Si, complex formed by a substitutional Ga dopant and Mn in an interstitial position, charge +1, spin 5/2, about C3v symmetry, nucleus: Si with 3 Si at 2.35 to 2.40 Å, 1 Ga at 2.49 Å and 1 Mn at 2.71 Å, 2.71 Å from the atom with the most spin, mean of 3 alike
functional: HSE
atomic spin population (Voronoi partitioning): 0.053 electrons
s-orbital spin population in the atom's PAW sphere: 0.003 electrons
spin-up minus spin-down p occupation in the atom's PAW sphere: 0.018 electrons
d contribution to the site's PAW-sphere spin magnetisation: 0.001 electrons

GaAs, Ir in an interstitial position, charge +2, spin 1/2, about Cs symmetry, nucleus: Ga with 4 As at 2.46 to 2.47 Å, 4.14 Å from the atom with the most spin
functional: r2SCAN on HSE06 geometries
atomic spin population (Voronoi partitioning): 0.021 electrons

4H-SiC, complex formed by F on the C site and Ga on the Si site, 4H polytype, charge +1, spin 1/2, on the hexagonal site of Si and the quasi-cubic site of C, about C1 symmetry, nucleus: Si with 4 C at 1.87 to 1.90 Å, 2.92 Å from the atom with the most spin
functional: HSE
remark: this charge is never the stable one
atomic spin population (Voronoi partitioning): 0.023 electrons
s-orbital spin population in the atom's PAW sphere: 0.004 electrons
spin-up minus spin-down p occupation in the atom's PAW sphere: 0.004 electrons
d contribution to the site's PAW-sphere spin magnetisation: 0.004 electrons

monoclinic ZrO2 (P21/c, #14), complex formed by Ge on the Zr site and F in an interstitial position, charge 0, spin 1/2, about C1 symmetry, nucleus: Zr with 7 O at 2.08 to 2.36 Å and 1 F at 2.15 Å, 2.21 Å from the atom with the most spin
functional: r2SCAN on HSE06 geometries
remark: a lower, rearranged state exists
atomic spin population (Voronoi partitioning): -0.013 electrons

GaP, complex formed by Cd on the Ga site and H in an interstitial position, charge -1, spin 1/2, about C3v symmetry, nucleus: Ga with 4 P at 2.33 to 2.37 Å, 7.75 Å from the atom with the most spin, mean of 3 alike
functional: HSE
remark: this charge is never the stable one
atomic spin population (Voronoi partitioning): 0.009 electrons
s-orbital spin population in the atom's PAW sphere: 0.003 electrons
spin-up minus spin-down p occupation in the atom's PAW sphere: 0.003 electrons
d contribution to the site's PAW-sphere spin magnetisation: 0.002 electrons

monoclinic HfO2, complex formed by Sc on the Hf site and Cu in an interstitial position, charge +1, spin 1/2, about C1 symmetry, nucleus: Hf with 7 O at 2.05 to 2.22 Å and 1 Cu at 2.59 Å, 2.59 Å from the atom with the most spin
functional: HSE
atomic spin population (Voronoi partitioning): -0.005 electrons
d contribution to the site's PAW-sphere spin magnetisation: -0.004 electrons

zinc-blende Si0.5Ge0.5 (F-43m, #216), Ag on the Si site, an ordered alloy, charge 0, spin 1/2, about Cs symmetry, nucleus: Si with 4 Ge at 2.37 to 2.41 Å, 2.37 Å from the atom with the most spin, mean of 2 alike
functional: DD-PBE0 on HSE06 geometries
remark: not the lowest state that a search found; not HSE06's ground state; may be spin-contaminated; sensitive to the k-mesh
atomic spin population (Voronoi partitioning): 0.037 electrons

rutile SnO2, Os on the Sn site, charge +3, spin 1/2, about D2h symmetry, nucleus: Sn with 6 O at 2.03 to 2.23 Å, 3.8 Å from the atom with the most spin, mean of 4 alike
functional: r2SCAN on HSE06 geometries
atomic spin population (Voronoi partitioning): 0.002 electrons